Computed values

We ran r²SCAN+U on cubic Ba₂NiO₆Sb (No. 225) and found that its net spin moment is 0.10 Bohr magnetons per atom.